Calculated properties

Q: What does r2SCAN+SOC give for Pd9InSb2 (P-3m1) (+4.5% shear strain between [0001] and [1-100])?
A: The density of states within about 0.4 eV of the Fermi energy is 0.362 states/eV per atom, the elastic strain energy is 4.695 meV atom⁻¹ and the shearing stress (τ) is 2.033 GPa.

Q: What does HSE06 give for MnMoS4 (P2/m, monoclinic)?
A: The density of states within about 0.4 eV of the Fermi energy is 0.255 states/eV per atom, the spin polarization near the Fermi level is 69.78 % and the max. atomic spin moment m_s is 3.602 Bohr magnetons.